Computed values

Task: estimate the r2SCAN+D4 result for NbO2Cl (Pnma).
Answer: density 3.60 g/cm³ and energy above competing phases 16 meV/atom